Calculated properties

one V atom on a free-standing 1H-WS2 sheet with an O impurity on one S site of the upper surface was studied in r2SCAN+rVV10 (remark: this method missed its lab check), where its E_ads at the most favorable site, referenced to the isolated atom, positive for binding equals 2.12 eV, its transition-state energy relative to the isolated atom, for passage through the sheet equals 1.35 eV, its energy relative to bulk V at its deepest site equals 2.79 eV, its formation energy of the pass-through transition state, referenced to bulk V equals 6.27 eV, its most favorable site energy, adatom on the perfect sheet as reference equals -0.18 eV and its ETS for penetration vs. adatom on the pristine sheet equals 3.30 eV. Within r2SCAN+rVV10, a single Co atom adsorbed on Nb(100) (remark: this method missed its lab check on barriers) is found to have an adatom migration barrier for hopping in the most favorable direction of 0.959 eV and an energy barrier for the exchange mechanism with a surface atom of 1.390 eV. SiGe (F-43m) at 6.25% Mg occupancy of the Si site (1.5×10²¹ Mg atoms per cm³) (ordered alloy, periodic array of neutral dopants, at the undoped r2SCAN lattice, no spin-orbit coupling) was studied in TASK on r2SCAN geometries (remark: the same calculation in HSE06 missed its lab check), where its optical hole mass with EF shifted rigidly in the undoped host bands to give the same hole count equals 0.364 mₑ and its unscreened intraband plasma energy ħω_p of the dopant-free host with the Fermi level rigidly shifted to the same hole density equals 3.33 eV. Within r2SCAN, Al on Si's site next to C on Si's site in α-quartz SiO2 in P3221 (net spin 2 μB at charge +1 and 1 μB at charge 0) (remark: from an extrapolated curve; such barriers missed their lab check, and real ones can be far lower) is found to have a classical thermal barrier for hole capture from the 1D configuration-coordinate model, starting charge state 0 of 0.12 eV and a Marcus barrier for hole capture in charge state 0 of 0.13 eV. Within r2SCAN, Si on As's site next to interstitial H in cubic BAs in F-43m (in its lowest form at each charge) (remark: the pair may not be bound; not checked against measurements) is found to have a lowest principal value of the defect elastic dipole, q = -2, Fermi energy at the valence-band maximum (expansion positive) of 1.8 eV, a middle principal elastic dipole moment at charge -2, Fermi level at VBM (sign convention: positive expands the crystal) of 2.0 eV and a largest principal value of the elastic dipole tensor in charge state -2 with the Fermi level at the VBM (positive for lattice expansion) of 8.7 eV. [Mn(C3H4N2)2(H2O)4]²⁺(aq) (octahedral, sextet, ligand bound by 2 ring N, protonated at ring N ×2; ligand, in any protonation state: imidazole) was studied in ωB97M-V/SMD//B3LYP-D4 with 12 explicit outer waters, where its net intrinsic atomic orbital charge of the outer-sphere water molecules equals 0.39 e. Within rev-vdW-DF2, Mo(PF3)6 on the Si-terminated (112) surface of tetragonal MoSi2 bearing 1.2 N(CH3)2 species per nm² (1.65 nm² cell) (remark: this method missed its lab check on clean surfaces) is found to have an adsorption energy E_ads (negative = bound) of -0.60 eV and a change in adsorption energy relative to the clean surface (positive = weaker binding) of -0.08 eV. A Cd substitutional on Zr (Cd_Zr) in ordered Hf0.5Zr0.5O2 in Cmmm, #65 (in the growth that favours it most, with chemical potentials relative to the elements of -1.42 eV for Cd and -9.04 eV for Zr) was studied in r2SCAN with HSE06 band edges (remark: the host itself is unstable; the chemical potentials are unsure; not checked against measurements), where its energy of formation for net charge +1 with the electron chemical potential at the VBM equals 3.47 eV, its energy of formation for net charge -1 with the electron chemical potential at the VBM equals 4.49 eV, its energy of formation for net charge -2 with the electron chemical potential at the VBM equals 5.33 eV and its ΔHf (EF = E_VBM + Eg/2) equals 0.03 eV.